Calculated properties

hexagonal Ru₃Zn in P6̄m2, hexagonal / r²SCAN / interband contribution to ε_2 at 0.5 eV 28 / interband contribution to ε_2 at 0.75 eV 49 / interband contribution to ε_2 at 1 eV 83 / interband contribution to ε_2 at 1.25 eV 71 / interband contribution to ε_2 at 1.5 eV 58 / interband contribution to ε_2 at 2 eV 56
hexagonal Ti₆RhTe₂ in P6̄2m, hexagonal / r²SCAN / interband contribution to ε_2 at 3 eV 19 / interband contribution to ε_2 at 5 eV 7.4
cubic Laves phase NbCr₂ / r²SCAN / interband contribution to ε_2 at 0.5 eV 55 / interband contribution to ε_2 at 0.75 eV 33 / interband contribution to ε_2 at 1 eV 31 / interband contribution to ε_2 at 1.25 eV 36 / interband contribution to ε_2 at 1.5 eV 39 / interband contribution to ε_2 at 2 eV 47
tetragonal MoPt₆Cu in P4/mmm, tetragonal / r²SCAN / interband contribution to ε_2 at 3 eV 18 / interband contribution to ε_2 at 5 eV 5.7
trigonal In₇Ga₂ in P3̄1m, trigonal / r²SCAN / interband contribution to ε_2 at 0.5 eV 44 / interband contribution to ε_2 at 0.75 eV 23 / interband contribution to ε_2 at 1 eV 36 / interband contribution to ε_2 at 1.25 eV 34 / interband contribution to ε_2 at 1.5 eV 29 / interband contribution to ε_2 at 2 eV 35
Ti2MnB2 in P4/mbm / r²SCAN / interband contribution to ε_2 at 3 eV 18 / interband contribution to ε_2 at 5 eV 9.9
Ba2Mo2N5 in C2/m / r²SCAN / interband contribution to ε_2 at 3 eV 3.8 / interband contribution to ε_2 at 5 eV 6.7
CaFe2Si2 in I4/mmm / r²SCAN / interband contribution to ε_2 at 0.5 eV 38 / interband contribution to ε_2 at 0.75 eV 38 / interband contribution to ε_2 at 1 eV 28 / interband contribution to ε_2 at 1.25 eV 25 / interband contribution to ε_2 at 1.5 eV 24 / interband contribution to ε_2 at 2 eV 18
hexagonal Zr₅Rh₃ in P6₃/mcm, hexagonal / r²SCAN / interband contribution to ε_2 at 0.5 eV 96 / interband contribution to ε_2 at 0.75 eV 51 / interband contribution to ε_2 at 1 eV 42 / interband contribution to ε_2 at 1.25 eV 39 / interband contribution to ε_2 at 1.5 eV 34 / interband contribution to ε_2 at 2 eV 24
tetragonal Fe₂RhAu in I4/mmm, tetragonal / r²SCAN / interband contribution to ε_2 at 0.5 eV 41 / interband contribution to ε_2 at 0.75 eV 21 / interband contribution to ε_2 at 1 eV 14 / interband contribution to ε_2 at 1.25 eV 18 / interband contribution to ε_2 at 1.5 eV 30 / interband contribution to ε_2 at 2 eV 27
orthorhombic Cu₂RhGe in Fmmm, orthorhombic / r²SCAN / interband contribution to ε_2 at 0.5 eV 56 / interband contribution to ε_2 at 0.75 eV 32 / interband contribution to ε_2 at 1 eV 24 / interband contribution to ε_2 at 1.25 eV 24 / interband contribution to ε_2 at 1.5 eV 24 / interband contribution to ε_2 at 2 eV 20
orthorhombic HfTi₂P in Cmcm, orthorhombic / r²SCAN / interband contribution to ε_2 at 0.5 eV 34 / interband contribution to ε_2 at 0.75 eV 37 / interband contribution to ε_2 at 1 eV 35 / interband contribution to ε_2 at 1.25 eV 29 / interband contribution to ε_2 at 1.5 eV 28 / interband contribution to ε_2 at 2 eV 19
monoclinic Ba₂AgGe in P2₁/m, monoclinic / r²SCAN / interband contribution to ε_2 at 3 eV 7.8 / interband contribution to ε_2 at 5 eV 4.7
MoPdPt6 in P4/mmm / r²SCAN / interband contribution to ε_2 at 0.5 eV 119 / interband contribution to ε_2 at 0.75 eV 84 / interband contribution to ε_2 at 1 eV 82 / interband contribution to ε_2 at 1.25 eV 108 / interband contribution to ε_2 at 1.5 eV 65 / interband contribution to ε_2 at 2 eV 35
monoclinic InSn₄Bi in C2/m, monoclinic / r²SCAN / interband contribution to ε_2 at 3 eV 11 / interband contribution to ε_2 at 5 eV 2.3
Sr2NiZnGa2 in Ibam / r²SCAN / interband contribution to ε_2 at 3 eV 7.7 / interband contribution to ε_2 at 5 eV 4.6
HfZr2NbO in P4/mmm / r²SCAN / interband contribution to ε_2 at 3 eV 14 / interband contribution to ε_2 at 5 eV 10
monoclinic LaRhGeSi in P2₁/m, monoclinic / r²SCAN / interband contribution to ε_2 at 3 eV 14 / interband contribution to ε_2 at 5 eV 8.3
L10 TiGa / r²SCAN / interband contribution to ε_2 at 3 eV 14 / interband contribution to ε_2 at 5 eV 14
monoclinic Ti₆WGa₅ in C2/m, monoclinic / r²SCAN / interband contribution to ε_2 at 3 eV 16 / interband contribution to ε_2 at 5 eV 11
rhombohedral La₂Ag₂Zn₁₅ in R3̄m, rhombohedral / r²SCAN / interband contribution to ε_2 at 0.5 eV 117 / interband contribution to ε_2 at 0.75 eV 62 / interband contribution to ε_2 at 1 eV 51 / interband contribution to ε_2 at 1.25 eV 39 / interband contribution to ε_2 at 1.5 eV 31 / interband contribution to ε_2 at 2 eV 26
CaCu5-type YNi₅ / r²SCAN / interband contribution to ε_2 at 3 eV 11 / interband contribution to ε_2 at 5 eV 6.3
hexagonal Y₂Ir₉B₆ in P6/mmm, hexagonal / r²SCAN / interband contribution to ε_2 at 3 eV 15 / interband contribution to ε_2 at 5 eV 11
Ag4Al5 in P-1 / r²SCAN / interband contribution to ε_2 at 3 eV 9.9 / interband contribution to ε_2 at 5 eV 3.1